HSE06 ΔSCF on r²SCAN+rVV10 geometries run on clean AlN(10-10) surface, F atom (in C5H2F5O2; bonded to C; one of 4 alike) of reacted hexafluoroacetylacetone (enol) (split into C5H2F5O2 (on Al and N) and F (on Al)), adsorbed at an areal density of 1.08/nm² (remark: its lab check passed, but had no case like this; other products may be lower) finished: core-level F 1s binding energy (from the vacuum level of the adsorbate-free surface, calibrated to one measured line) = 693.39 eV
r²SCAN+rVV10 run on initially clean ZrN(100) after adsorption of 4.8 I atoms per nm², cell area 0.84 nm² (remark: from a provisional projection) finished: mean ICOHP of the intact back bonds to N before the modification (surface Zr bonded to 1 I of the added atoms) = -3.69 eV, mean ICOHP of the intact back bonds to N after the modification (surface Zr bonded to 1 I of the added atoms) = -3.34 eV